DFT results

We ran r2SCAN+SOC on a (110)-oriented surface of RuWNbTa (F4̄3m) (4.5 Å thin film) and found that its N(E) within ~0.2 eV of E_F is 1.041 states/eV per atom. When a neutral interstitial H atom in InCu₆Ag (P6̄m2) (calculated in a cell of 24 atoms) is calculated with DFT (PBEsol), the N(E) within ~0.4 eV of E_F is 0.256 states/eV per atom. We ran r2SCAN+SOC on In₂Ag₆Au (C2/m) and found that its N(E) within ~0.4 eV of E_F is 0.270 states/eV per atom. When an Al substitutional on Ga in GaSc₃O₆ (Cmc2₁) (1 in every 4 substituted) is calculated with DD-RSH-CAM, the theoretical largest energy gap near the Fermi level is 7.262 eV and the theoretical HOMO-LUMO gap is 7.262 eV.